monoclinic ordered SnS0.5Se1.5 (P2/m, No. 10)
functional: PET-OMAD-S+D3(BJ) (machine-learned potential)
remark: doubtful: it relaxed to a cell whose proportions differ from the given one's by over 8%; without LO-TO splitting
ω_max(Γ): 292 cm^-1

cubic TaCoNiAl (F-43m, No. 216)
functional: SevenNet-l3i5 (machine-learned potential)
remark: without LO-TO splitting
ω_max(Γ): 236 cm^-1

monoclinic Cr2Ta2C3 (C2/m, No. 12)
functional: PBEsol
remark: without LO-TO splitting
ω_max(Γ): 780 cm^-1

monoclinic ScBi2S4Cl (C2/m, No. 12)
functional: PBEsol
remark: doubtful: it relaxed to a cell whose proportions differ from the given one's by over 8%; without LO-TO splitting
ω_max(Γ): 303 cm^-1

orthorhombic HgZn2Te3 (Imm2, No. 44)
functional: MACE-MPA-0 (machine-learned potential)
remark: without LO-TO splitting
ω_max(Γ): 163 cm^-1

monoclinic Ca4PdIn (C2/c, No. 15)
functional: MACE-MPA-0 (machine-learned potential)
remark: without LO-TO splitting
ω_max(Γ): 187 cm^-1

monoclinic In6PSb5 (C2, No. 5)
functional: PBEsol
remark: without LO-TO splitting
ω_max(Γ): 290 cm^-1

Ru2IrCo4 (R3m)
functional: MACE-MPA-0 (machine-learned potential)
remark: without LO-TO splitting
ω_max(Γ): 230 cm^-1

tetragonal TiMo2 (I4/mmm, No. 139)
functional: EAM (force field)
remark: without LO-TO splitting
ω_max(Γ): 273 cm^-1

rhombohedral SrNiCu2 (R-3m, No. 166)
functional: MACE-MPA-0 (machine-learned potential)
remark: without LO-TO splitting
ω_max(Γ): 216 cm^-1

monoclinic La8PtAu2 (C2/m, No. 12)
functional: PET-MAD-S 1.6 (machine-learned potential)
remark: without LO-TO splitting
ω_max(Γ): 120 cm^-1

monoclinic SrCoTeO5 (C2/c, No. 15)
functional: SevenNet-l3i5 (machine-learned potential)
remark: without LO-TO splitting
ω_max(Γ): 681 cm^-1

monoclinic ordered Cd0.75Hg0.25S0.75Se0.25 (Cm, No. 8)
functional: PBEsol
remark: without LO-TO splitting
ω_max(Γ): 286 cm^-1

SrScPd2Al (I-4m2)
functional: PBEsol
remark: without LO-TO splitting
ω_max(Γ): 286 cm^-1

orthorhombic ordered RbAuSe0.5Te0.5 (Amm2, No. 38)
functional: PBEsol
remark: without LO-TO splitting
ω_max(Γ): 225 cm^-1

hexagonal Y4InSnC2 (P-6m2, No. 187)
functional: PET-OMAD-S (machine-learned potential)
remark: without LO-TO splitting
ω_max(Γ): 449 cm^-1